DFT results

Task: estimate the r2SCAN+rVV10//rev-vdW-DF2 result for CH₄ adsorbed on C-precovered Mo(321) with 5.4 C atoms per nm² (supercell area of 1.11 nm²) (remark: the same calculation in rev-vdW-DF2 missed its lab check on clean surfaces; the surface itself rearranges; the layer rearranges into a lower form than its reference; the layer has a lower arrangement that the search missed; it binds differently on the clean surface).
Answer: change in adsorption energy from the clean surface (positive if weaker) -0.21 eV

Task: estimate the RPBE//rev-vdW-DF2 result for HF adsorbed on F-precovered Ru(0001) with 9.8 F atoms per nm² (supercell area of 1.02 nm²) (remark: the same calculation in rev-vdW-DF2 missed its lab check on clean surfaces; an adsorbed state may be short-lived; it binds differently on the clean surface).
Answer: change in adsorption energy from the clean surface (positive if weaker) -0.29 eV